Computed values

Compound  Space group  Case  Theory  Remark  Ionization potential (IP) [eV]
Li3Ba2TaN4(001)  C2/c  9.6 Å thick film  DFT (r2SCAN)  -  2.35
WMo2Se3Te3  -  neutral Te-on-Se antisite (TeSe) (next to 3 Mo) in a sheet, 27 atoms/cell  sX-LDA  doubtful  5.18